(100)-oriented silicon (2×1 surface, 1 NH2 + 1 H on each dimer, all NH2 on one side of the dimer row), etch step (*Si)2(*SiH)Si(NH2) + HCl(g) → (*Si)(*SiH)SiCl(NH2) + *SiH (HCl breaking the Si-Si back bond), lateral cell size: 1.18 nm² by r2SCAN+rVV10 => length of the new Si-Cl bond in the product 2.10 Å, length of the new Si-H bond in the product 1.49 Å